## diamond (carbon), F in an interstitial position, defect charge of -1
HSE06 results
remark: from a small supercell, whose images affect the defect strongly
distance from F to C (the nearest C): 1.27 Å
distance from F to C (the 2nd nearest C): 1.65 Å
distance from F to C (the 3rd nearest C): 1.92 Å
distance from F to C (the 4th to 5th nearest C): 1.98 Å